HSE06 gives NbAl31Sb8As24 (R3m) a calculated band gap Eg of 0.9 eV.
r2SCAN gives Ta₇Nb₈C₁₆Po (No. 2) a calculated band gap Eg of 0.0 eV.
G₀W₀@r2SCAN predicts that Na2PdSe2 (Cmc21) (start: r²SCAN) has a minimum direct gap from r²SCAN-based G₀W₀ of 2.30 eV and a smallest vertical gap minus band gap by single-shot GW on r2SCAN orbitals of 0.53 eV.
derived from HSE06, and from the study of self-trapping (r2SCAN, with the carrier's self-interaction removed), with any spin-orbit correction predicts that BiTaO₄ (No. 52) has a calculated band gap (including any spin-orbit correction) minus the self-trapped hole level depth of 2.72 eV.